r2SCAN+rVV10//rev-vdW-DF2 run on surface reaction CH3C(C)CHC(C)CH3_ads → CH3C(C)CHCCH3_ads + C_ads over Ru(0001) (remark: not checked against measurements) finished: reaction energy with each species adsorbed separately = 0.39 eV
RPBE//rev-vdW-DF2 run on the reaction N2* → 2 N* on Mo(110) precovered with 23.2 B per nm², 1.12 nm² cell (remark: not checked against measurements) finished: reaction energy with each species adsorbed separately = -2.12 eV
optB88-vdW//r2SCAN+rVV10 run on non-crystalline TiO2 with 4.1 surface OH groups per square nanometer, reaction [C4H9S]* + Ru(tmm)(CO)3 → [C4H9S]Ru(tmm)(CO)2* + CO (Ru(tmm)(CO)3 = tricarbonyl(trimethylenemethane)ruthenium) at a full inhibitor layer of butanethiol (bound by BuSH + OH* → C4H9S* + H2O; 2.7 per nm²), less one molecule per cell,, supercell area of 1.46 nm² (remark: not checked against measurements; one patch of a glass that a learned potential made) finished: ΔE, separated reactants → adsorbed products = -0.13 eV, net reaction energy with reactants and products at infinite separation = 0.11 eV
RPBE//r2SCAN+rVV10 run on H-passivated Si(001)-(2×1) with a single Ga atom in the closest equivalent top-layer position that has no bond to the reaction site, reaction H* + H* → H2(g) (recombinative desorption) at neighbouring atoms of two dimers in one row (Si-H and Si-H), no H bonded to Ga, surface unit cell of 2.36 nm² (remark: not checked against measurements) finished: reaction energy to the separated products = 2.07 eV, reaction energy ΔE before by-product desorption, products adsorbed = 2.09 eV, desorption energy of the volatile product = -0.02 eV
optB88-vdW//r2SCAN+rVV10 run on amorphous WO3 with 4.1 OH/nm² (model of the native oxide on W), reaction Si(nPr)(OMe)3 → Si(nPr)(OMe)2* + OMe* (Si(nPr)(OMe)3 = trimethoxy(propyl)silane), supercell area of 1.46 nm² (remark: not checked against measurements; one patch of a glass that a learned potential made) finished: ΔE, separated reactants → adsorbed products = -1.51 eV
optB88-vdW//r2SCAN+rVV10 run on bare TiN(100) surface, reaction [C5H4N]* + Ru(chd)(CO)3 → [C5H4N]Ru(chd)(CO)2* + CO (Ru(chd)(CO)3 = tricarbonyl(1,3-cyclohexadiene)ruthenium) at a full inhibitor layer of pyridine (bound by pyridine → C5H4N* + ½ H2; 4.5 per nm²), less one molecule per cell,, supercell area of 1.78 nm² (remark: not checked against measurements; a spectator ligand has slipped on or left its metal; other bonds change too) finished: ΔE, separated reactants → adsorbed products = 0.53 eV, net reaction energy with reactants and products at infinite separation = 0.74 eV
RPBE//rev-vdW-DF2 run on the reaction Al(Me-amd)Cl2* → Al(Me-amd)Cl* + Cl* on Al-terminated RuAl(100), Me-amd: N,N'-dimethylacetamidinate (remark: this method puts whole depositions too far uphill) finished: reaction energy with each species adsorbed separately = 0.32 eV
rev-vdW-DF2//r2SCAN+rVV10 run on bare TiSi2(001) in the C54 phase, reaction Mo(NtBu)2(NMe2)2 → Mo(NtBu)2(NMe2)* + NMe2* (Mo(NtBu)2(NMe2)2 = bis(tert-butylimido)bis(dimethylamido)molybdenum), supercell area of 1.57 nm² (remark: not checked against measurements; other bonds change too; the slab has a lower form) finished: reaction energy before product desorption, relative to the separated reactants, with the surface annealed = -4.71 eV
r2SCAN+rVV10//rev-vdW-DF2 run on Rh(211) surface reaction step RhCl(PF3)2(s) + BH2(s) → Rh(PF3)2(s) + BH2Cl(s), with (s) denoting an adsorbed surface species (remark: this method puts whole depositions too far uphill; a bond is so stretched that an adsorbate may be little more than its pieces; the slab's lower magnetic state isn't used) finished: reaction energy with each species adsorbed separately = 0.19 eV
optB88-vdW//rev-vdW-DF2 run on CH3CCH* ⟶ CH3CC* + H* at the Si-terminated (011) facet of RhSi (MnP structure type, lattice constants b < a < c) (remark: not checked against measurements) finished: reaction energy with each species adsorbed separately = 0.63 eV
rev-vdW-DF2 run on loss of one H atom from adsorbed SiHCl3 to the Co/Si-terminated CoSi2(110) surface, leaving SiCl3* and H* (remark: not checked against measurements) finished: reaction energy with each species adsorbed separately = -0.87 eV
r2SCAN+rVV10 run on glassy Ta2O5, reaction Ta-O + HF → Ta-F + H-O of one molecule with one Ta-O bond, single typical site: bond length 2.07 Å, Ta under attack with 6 O neighbors, departing O with 3 Ta neighbors and angles to the bond of 106° and 106° (remark: this method missed its lab check on reaction energies; a learned potential made the glass; other bonds change too; the search is unsure in glasses with a metal; the attacked bond doesn't fully break) finished: reaction energy relative to the gas-phase molecule and the pristine glass (negative = exothermic) = 0.37 eV